Crystal & Space group & System & Functional & Remark & Result & observed \\
\hline
trigonal BAs & P3m1, No. 156 & sheet, 4-layer-thick film & HSE06@PBE & doubtful & EA 4.12 eV & - \\
rhombohedral ScZnAlO$_{4}$ (11$\bar{2}$0) surface & R3m, No. 160 & thickness t = 6.4 Å & DFT-PBEsol & - & ionization potential (IP) 6.13 eV & - \\
rhombohedral ordered LiTa$_{0.75}$Nb$_{0.25}$O$_{3}$ & R3, No. 146 & - & SevenNet-l3i5+D3(BJ) (machine-learned potential) & - & polycrystalline shear wave velocity 3.119 km/s; Debye temperature Θ$_{D}$ from the average sound velocity 469.8 K & - \\
low cristobalite (SiO$_{2}$) & - & neutral oxygen self-interstitial, 24-atom supercell, O-rich conditions & PBE+D4 & doubtful: it includes the strain energy of another functional's geometry & formation energy E$_{f}$ 1.70 eV & - \\
tetragonal Bi$_{2}$O$_{2}$Se (101) surface & I4/mmm, No. 139 & thickness t = 3.7 Å & DFT-r2SCAN & - & ionization potential (IP) 5.35 eV & Bi2O2Se (I4/mmm): ionisation energy 5.1 eV (n-type, valence band level) \\
trigonal MoSTe & P$\bar{3}$m1, No. 164 & rhenium atom occupying a molybdenum lattice site (next to 6 Te), x_Re = 8.33% & PBE+D3(BJ) & - & a-axis lattice constant 3.306 Å; lattice parameter c 25.78 Å; doped-site bond distance d$_{avg}$, averaged over the 6 nearest neighbours 2.687 Å; per-atom volume change ΔV/V$_{0}$ -0.482 % & - \\
zincite (ZnO) & - & (10$\bar{1}$0) slab, thickness t = 5.7 Å & PBE+D3 & - & EA 4.54 eV & electron affinity 4.6 eV (single crystal, (10-10) face, sputtered and annealed, extrapolated to time zero after annealing, ARUPS) \\
orthorhombic ordered AlP$_{0.4}$As$_{0.6}$ (100) surface & Imm2, No. 44 & thickness t = 7.9 Å & HSE06@PBE & - & computed minimum direct band gap 1.968 eV & - \\